[MACE-MPA-0 (machine-learned potential)] CdBa2N2 [I4/mmm, no. 139], -0.5% uniaxial strain along [110]: strain-induced change in total energy = 0.089 meV atom⁻¹, stress along the uniaxial loading direction (positive for tension) = -0.236 GPa
[DFT (PBEsol)] CuRb4CsSb2 [R-3m, no. 166], +0.75% shear strain between [0001] and [1-100]: strain-induced change in total energy = 0.013 meV atom⁻¹, τ = 0.014 GPa
[DFT (r2SCAN)] C40 CrSi2 [P6222, no. 180], +1% uniaxial strain along [0001]: strain-induced change in total energy = 1.423 meV atom⁻¹, stress along the uniaxial loading direction (positive for tension) = 3.910 GPa
[DFT (r2SCAN)] NbW3Mo [Fmm2], +2% uniaxial strain along [010] (remark: doubtful): strain-induced change in total energy = 5.800 meV atom⁻¹
[DFT (PBEsol)] SnAg2SiTe4 [P1, no. 1], +4.5% uniaxial strain along [010]: strain-induced change in total energy = 2.565 meV atom⁻¹, stress along the uniaxial loading direction (positive for tension) = 0.528 GPa
[PET-MAD-S 1.6 (machine-learned potential)] W5Al2C3 [R-3m], -3% biaxial strain in the (11-20) plane: strain-induced change in total energy = 32.97 meV atom⁻¹, mean biaxial stress (tension positive) = -14.12 GPa
[SevenNet-l3i5 (machine-learned potential)] BiRhSe [P213, no. 198], +1% biaxial strain in the (111) plane: strain-induced change in total energy = 1.718 meV atom⁻¹, mean biaxial stress (tension positive) = 1.252 GPa
[SevenNet-l3i5 (machine-learned potential)] Nb2Ti [Cmcm, no. 63], +2% biaxial strain in the (100) plane, other dimensions held: strain-induced change in total energy = 12.78 meV atom⁻¹, mean biaxial stress (tension positive) = 5.526 GPa
[SG4] Pb9Sb8S21 [C2/c], +3.38% shear strain between [100] and [010]: strain-induced change in total energy = 2.369 meV atom⁻¹, τ = 0.917 GPa
[PET-MAD-S 1.6 (machine-learned potential)] Ni2Se3 [R-3], -1.5% biaxial strain in the (0001) plane, other dimensions held: strain-induced change in total energy = 5.051 meV atom⁻¹, mean biaxial stress (tension positive) = -3.167 GPa
[MACE-MPA-0 (machine-learned potential)] Al2SSe2 [Cc], -1% uniaxial strain along [001]: strain-induced change in total energy = 0.518 meV atom⁻¹, stress along the uniaxial loading direction (positive for tension) = -0.668 GPa
[DFT (r2SCAN)] hexagonal SnTi3, -1% biaxial strain in the (0001) plane: strain-induced change in total energy = 3.253 meV atom⁻¹, mean biaxial stress (tension positive) = -2.699 GPa